crystal	system	functional	remark	result
reaction dmbd* → CH3C(CH)C(CH2)CH3* + H* on Ru(10-15)	dmbd: 2,3-dimethylbutadiene	harmonic transition-state theory on r2SCAN+rVV10//rev-vdW-DF2	the same calculation in rev-vdW-DF2 missed its lab check on barriers	log10(k<sub>1</sub>/s⁻¹), forward step, T = 200 °C 4.9; log10(k<sub>1</sub>/s⁻¹), forward step, T = 300 °C 6.4; log10(k<sub>1</sub>/s⁻¹), forward step, T = 400 °C 7.4; log10 of the reverse reaction rate per site in s⁻¹ at unit coverages and 300 °C 5.3; log10 of the fraction of gas-phase collisions with the surface that lead to reaction at 300 °C 0.0
splitting of surface-bound MoI into adsorbed molybdenum and iodine atoms on Mo(111)	-	harmonic transition-state theory on rev-vdW-DF2	this method missed its lab check on barriers	log10(k<sub>1</sub>/s⁻¹), forward step, T = 200 °C 9.7; log10(k<sub>1</sub>/s⁻¹), forward step, T = 300 °C 10.1; log10(k<sub>1</sub>/s⁻¹), forward step, T = 400 °C 10.4; log10 of the reverse reaction rate per site in s⁻¹ at unit coverages and 300 °C 9.2
the reaction CH2CH* + O* → C2H2* + OH* on Pt(111)	-	harmonic transition-state theory on rev-vdW-DF2	this method missed its lab check on barriers	log10 k<sub>fwd</sub> (s⁻¹ per site, unit coverages) at 200 °C 1.7; log10 k<sub>fwd</sub> (s⁻¹ per site, unit coverages) at 300 °C 3.8; log10 k<sub>fwd</sub> (s⁻¹ per site, unit coverages) at 400 °C 5.2; log10 of the reverse reaction rate per site in s⁻¹ at unit coverages and 300 °C 3.4
splitting of Mo(PF<sub>3</sub>)<sub>4</sub>* into Mo(PF<sub>3</sub>)<sub>3</sub>* and PF<sub>3</sub>* on the Mo<sub>3</sub>Si(110) surface with silicon as the outermost layer	-	harmonic transition-state theory on optB88-vdW//rev-vdW-DF2	the same calculation in rev-vdW-DF2 missed its lab check on barriers	log10(k<sub>1</sub>/s⁻¹), forward step, T = 200 °C 5.9; log10(k<sub>1</sub>/s⁻¹), forward step, T = 300 °C 7.5; log10(k<sub>1</sub>/s⁻¹), forward step, T = 400 °C 8.5; log10 of the reverse reaction rate per site in s⁻¹ at unit coverages and 300 °C -3.6
reaction SiH3* → SiH2* + H* on Si-terminated ZrSi2(021) (axes c < a < b)	-	harmonic transition-state theory on r2SCAN+rVV10//rev-vdW-DF2	the same calculation in rev-vdW-DF2 missed its lab check on barriers	log10(k<sub>1</sub>/s⁻¹), forward step, T = 200 °C 8.2; log10(k<sub>1</sub>/s⁻¹), forward step, T = 300 °C 9.0; log10(k<sub>1</sub>/s⁻¹), forward step, T = 400 °C 9.5; log10 of the reverse reaction rate per site in s⁻¹ at unit coverages and 300 °C 5.7
decomposition of surface-bound CH<sub>2</sub>C(CH)CH<sub>2</sub> to surface-bound CH<sub>2</sub>CCH<sub>2</sub> and CH on silicon-terminated tetragonal WSi<sub>2</sub>(112)	-	harmonic transition-state theory on rev-vdW-DF2	this method missed its lab check on barriers; the barrier may be too low, as DFT didn't follow the whole path	log10(k<sub>1</sub>/s⁻¹), forward step, T = 200 °C -1.4; log10(k<sub>1</sub>/s⁻¹), forward step, T = 300 °C 1.2; log10(k<sub>1</sub>/s⁻¹), forward step, T = 400 °C 2.9
reaction HCl* + O* → OH* + Cl* on Ni/Si-terminated NiSi(010) (axes b < a < c)	-	harmonic transition-state theory on RPBE//rev-vdW-DF2	-	log10 k<sub>fwd</sub> (s⁻¹ per site, unit coverages) at 200 °C 11.2; log10 k<sub>fwd</sub> (s⁻¹ per site, unit coverages) at 300 °C 11.2; log10 k<sub>fwd</sub> (s⁻¹ per site, unit coverages) at 400 °C 11.2; log10 of the reverse reaction rate per site in s⁻¹ at unit coverages and 300 °C 3.4
decomposition of CHOH* into CH* + OH* on the Si-terminated (021) facet of TiSi<sub>2</sub> in the C49 structure (cell axes a < c < b)	-	harmonic transition-state theory on optB88-vdW//rev-vdW-DF2	the same calculation in rev-vdW-DF2 missed its lab check on barriers	log10(k<sub>1</sub>/s⁻¹), forward step, T = 200 °C 6.2; log10(k<sub>1</sub>/s⁻¹), forward step, T = 300 °C 7.4; log10(k<sub>1</sub>/s⁻¹), forward step, T = 400 °C 8.3; log10 of the reverse reaction rate per site in s⁻¹ at unit coverages and 300 °C -12.2